At the ωB97X-D3(BJ) level, the gas-phase reaction Pt(acac)2 + O → Pt(CH$_{3}$C(O)CHC(CH$_{2}$)O)(acac) + OH (acac: acetylacetonate) shows a q$_{Hirshfeld}$(Pt) in product 1 of 0.34 e, a length of the newly formed O–H bond in the second product of 0.98 Å, a Mayer bond order (MBO) of the newly formed O–H bond in the second product of 0.99 and a Hirshfeld charge of the oxygen atom in the second product of -0.17 e.